1. C12H12N2S2 (P21/c): r2SCAN+rVV10 average electron effective mass 3.10 m_0
2. CaBiSc2O6 (R3): r2SCAN average electron effective mass 6.80 m_0
3. AcLa2Tl3Te6 (C2/m): r2SCAN+rVV10 average electron effective mass 0.71 m_0
4. Al2MgO4 (P3m1): r2SCAN average electron effective mass 0.42 m_0
5. NaC4N3 (P-1): r2SCAN average electron effective mass 6.00 m_0
6. K3NaAg2Sb2 (Pm): r2SCAN+rVV10 average electron effective mass 0.36 m_0
7. KBS2 (R-3c): r2SCAN average electron effective mass 3.10 m_0
8. UNa3Ge2Se6 (C2/m): r2SCAN+rVV10 average electron effective mass 9.50 m_0
9. Tm2PmLi3Te6 (C2/m): r2SCAN+rVV10 average electron effective mass 0.40 m_0
10. InPS4 (P21/c): r2SCAN+rVV10 average electron effective mass 0.75 m_0
11. KSbS2O8 (P21/c): r2SCAN average electron effective mass 4.30 m_0
12. garnet-type Sc2Ca3Ge3O12: r2SCAN average electron effective mass 0.48 m_0
13. MgCuP (F-43m): r2SCAN average electron effective mass 0.46 m_0
14. PdHgTeO6 (P-31c): r2SCAN average electron effective mass 0.46 m_0
15. C14H14N2O2S2 (P-1): r2SCAN+rVV10 average electron effective mass 5.70 m_0
16. RhZnY2O6 (P21/c): r2SCAN average electron effective mass 14.00 m_0
17. PuInNa2I6 (R3): r2SCAN+rVV10 average electron effective mass 20.00 m_0
18. UCeSr2O6 (P21/c): r2SCAN+U average electron effective mass 2.50 m_0
19. K3La3US8 (R-3m): r2SCAN+rVV10 average electron effective mass 3.00 m_0
20. Rh3CuCa2O8 (Cm): r2SCAN average electron effective mass 7.80 m_0
21. KTaSiO5 (C2/c): r2SCAN average electron effective mass 1.40 m_0
22. InNaFr2Br6 (Fm-3m): r2SCAN+rVV10 average electron effective mass 0.36 m_0
23. SnTiMn2O6 (R3): r2SCAN+U average electron effective mass 1.60 m_0
24. SrCs2GeBr6 (Fm-3m): r2SCAN+rVV10 average electron effective mass 0.49 m_0